Calculations on the (10-11) facet of Mo₂Nb₃Si₃C in P6₃/mcm with r²SCAN yield an E_vac − EF of 4.11 eV.